formula; symmetry; case; theory; remark; result
SiH2(NEt2)2 adsorbed on bare anatase TiO2(101); -; coverage 0.52 × 10¹⁴ cm⁻², molecular state; rev-vdW-DF2//r²SCAN+rVV10; "not checked against measurements; partly dissociated, with a bond stretched by over 18%; at best metastable, as a reacted form is lower in r2SCAN+rVV10"; adsorption energy (negative if bound) -0.95 eV
gaseous TaHF4; -; name: tetrafluorohydridotantalum; ωB97X-D3(BJ); -; "Ta-H distance 1.744 Å; shortest Ta-F distance (center to ligand) 1.853 Å; longest Ta-F distance (center to ligand) 1.875 Å; smallest F-Ta-F angle 93 degrees; largest F-Ta-F angle 168 degrees; smallest F-Ta-H angle 84 degrees"
C + N system (two neutral atoms in free space); -; lowest state found, E(AB) − E(A) − E(B); scalar-relativistic r²SCAN; not checked against measurements; "interaction energy (0.05 Å apart) 8780.5 eV; interaction energy (0.07 Å apart) 5634.4 eV; interaction energy (0.1 Å apart) 3400.0 eV; interaction energy (0.125 Å apart) 2409.9 eV; interaction energy (0.15 Å apart) 1777.4 eV; interaction energy (0.2 Å apart) 1043.6 eV"
gas-phase SH elimination from SiH3(SH)⁻ yielding SiH3⁻; -; -; ωB97M-V//ωB97X-D3(BJ); "not checked against measurements; the ion is at best metastable"; dissociation energy at 0 K 1.77 eV
RhCl(CO)2* + O* → RhCl(CO)* + CO2* on Rh(211); -; -; rev-vdW-DF2; "this method missed its lab check; the saddle is only one stage's, and another may be higher; DFT didn't follow the whole path"; activation barrier from the separately adsorbed reactants 1.18 eV
indium gallium zinc oxide; #10; nitrogen incorporated on the oxygen sublattice complexed with a gallium-on-zinc antisite defect, Ga and Zn ordered in rows, charge 0, on the O site with 2 Ga at 1.89 to 1.90 Å and 2 Zn at 1.99 to 2.34 Å, atom: O with 1 Ga at 2.00 Å and 3 In at 2.17 to 2.19 Å, 2.0 Å from the defect; PBEsol ΔSCF on r²SCAN geometries; such values missed their lab check; "core-level O 1s binding-energy shift (relative to the same site in the perfect crystal) 0.05 eV; core-level O 1s binding-energy shift (relative to the mean over O's sites in the perfect crystal) -0.18 eV"
layered hexagonal phase of AlN with an ytterbium cation fraction of 16.7%, constrained to stay flat; -; unstressed, disorder represented by a single Al40Yb8N48 quasirandom cell; r²SCAN+rVV10; -; "effective coordination number of Al 4.4; mean bond length of Al 1.961 Å; effective coordination number of Yb 4.9; mean bond length of Yb 2.182 Å; effective coordination number of N 4.3; mean bond length of N 1.983 Å"
Ga-Zn-O in the amorphous phase (Ga:Zn at. ratio 1:2); -; "O atom (bonded to 1 Ga and 2 Zn; 3.00 Å from the defect) at an O vacancy (charge 0; the missing O was bonded to 2 Ga and 1 Zn; nearest metals Ga at 1.5 Å, Ga at 1.6 Å, Zn at 2.0 Å, Zn at 2.7 Å and Zn at 3.6 Å)"; HSE06 on r²SCAN geometries; "such values missed their lab check; a learned potential made the glass"; quadrupole coupling C_Q of ¹⁷O 5.28 MHz